Calculated properties

layered hexagonal (held flat) ZnO with Na on 16.7% of the cation sites and In on 16.7% of the cation sites (stress-free, one quasi-random Zn32Na8In8O48 cell) was studied in DFT (r2SCAN) (remark: not checked against measurements), where its a equals 3.550 Å and its lattice constant c equals 4.491 Å.

Within DFT-PBEsol, TiO2:Y (rutile, 2 Y_Ti + 1 V_O in 8 f.u.) (lowest arrangement found, (110) film clamped to the lattice of SnO2, space group Imm2, the ideal rutile cell's axes a ≤ b) (remark: not checked against measurements; for one orientation of the dopants; the film keeps a shear from its dopants' order) is found to have a lattice constant a of 4.724 Å, a lattice parameter b of 4.724 Å and a lattice parameter c of 3.218 Å.

rock salt Al0.67Sc0.33N with Hf on 8.33% of the cation sites and C on 8.33% of the anion sites (stress-free, one quasi-random Al28Sc16Hf4C4N44 cell) was studied in DFT (LDA) (remark: not checked against measurements), where its a equals 4.240 Å.

Within r2SCAN+rVV10, layered hexagonal (held flat) BeO with Mg on 41.7% of the cation sites (stress-free, one quasi-random Be28Mg20O48 cell) (remark: not checked against measurements) is found to have an a of 3.052 Å and a lattice constant c of 4.399 Å.

Within DFT (LDA), TiO2 in the rutile structure with Ti partially replaced by Ga and Mo (2 and 1, respectively, in 16 formula units) (lowest-energy ordering among those sampled, stress-free, SG Fmm2, parent rutile axes labelled so that a ≤ b) (remark: not checked against measurements) is found to have a lattice constant a of 4.559 Å, a lattice parameter b of 4.559 Å, a lattice parameter c of 2.920 Å, a formula-unit volume of 30.35 Å^3 and a max(abs(α − 90°), abs(β − 90°), abs(γ − 90°)) of 0.4 degrees.

Si-substituted Zn0.67Mg0.33O in the zinc blende structure, 4.17% of cation sites, charge-balanced by empty cation sites (4.17% of cation sites) (zero stress, one Zn28Mg16Si2O48 special quasirandom structure (SQS)) was studied in DFT (LDA) (remark: not checked against measurements), where its a equals 4.495 Å.

Within r2SCAN+rVV10, layered hexagonal AlN co-doped with 16.7 cat% Ca and 16.7 cat% Ti, held flat (Al32Ca8Ti8N48 SQS supercell, one configuration, coherent with wurtzite (0001) at +3% biaxial strain) (remark: not checked against measurements) is found to have an a of 3.347 Å and a lattice constant c of 4.411 Å.

layered hexagonal ZnO co-doped with 4.17 cat% Li and 4.17 cat% Sc, held flat (zero stress, one Zn44Li2Sc2O48 special quasirandom structure (SQS)) was studied in DFT (LDA) (remark: not checked against measurements), where its a equals 3.376 Å and its lattice constant c equals 4.415 Å.

Ce-substituted ZnO in the zinc blende structure, 2.08% of cation sites, charge-balanced by empty cation sites (2.08% of cation sites) (zero stress, one Zn46CeO48 special quasirandom structure (SQS)) was studied in r2SCAN+rVV10 (remark: not checked against measurements), where its a equals 4.540 Å.

cubic ZrN (No. 225) (at a constant hydrostatic pressure of 8 GPa) was studied in DFT-PBEsol, where its lattice constant a equals 4.511 Å. In the lab, ZrN (fcc, Fm-3m) at ambient pressure shows a = 4.577 Å.

Within DFT (LDA), In-Gd codoped zincblende AlN with 12.5% and 12.5% of the cations replaced, respectively (zero stress, one Al36In6Gd6N48 special quasirandom structure (SQS)) (remark: not checked against measurements) is found to have an a of 4.524 Å.

layered hexagonal Al0.75Sc0.25N co-doped with 4.17 cat% Mg and 4.17 cat% Hf, held flat (zero stress, one Al32Sc12Hf2Mg2N48 special quasirandom structure (SQS)) was studied in DFT (r2SCAN) (remark: not checked against measurements), where its a equals 3.429 Å and its lattice constant c equals 4.291 Å.

Within DFT-PBEsol, hexagonal BN (No. 186) (B4 structure) is found to have a lattice constant a of 2.542 Å and a lattice parameter c of 4.204 Å.

layered hexagonal (held flat) ZnO with Be on 25% of the cation sites (clamped to the wurtzite phase's (0001) plane at +3% biaxial strain, one quasi-random Zn36Be12O48 cell) was studied in DFT (LDA) (remark: not checked against measurements), where its a equals 3.146 Å and its lattice constant c equals 4.658 Å.

Within r2SCAN+rVV10, zinc blende ZnO with La on 12.5% of the cation sites and compensating vacancies on 6.25% of the cation sites (stress-free, one quasi-random Zn39La6O48 cell) (remark: not checked against measurements) is found to have an a of 4.598 Å.

cubic AlCo (No. 221) (at a fixed hydrostatic pressure of −2 GPa) was studied in RPBE, where its lattice constant a equals 2.885 Å. Experimentally, AlCo (β, Pm-3m) at ambient pressure has a = 2.854 Å.